{"formula": "amorphous InGaZnO4", "case": "Zn atom (bonded to 4 O; 3.35 Å from the defect) at interstitial H (charge -1; as H on metal; nearest metals Zn at 1.7 Å, In at 2.1 Å, Zn at 2.9 Å, Ga at 3.0 Å and In at 3.2 Å)", "xc": "r²SCAN", "remark": "such values missed their lab check; a learned potential made the glass; usually not the lowest form at this charge; includes a lasting rearrangement of the glass", "C_Q (e²qQ/h) of ⁶⁷Zn [MHz]": 20.7, "EFG asymmetry parameter η": 0.45}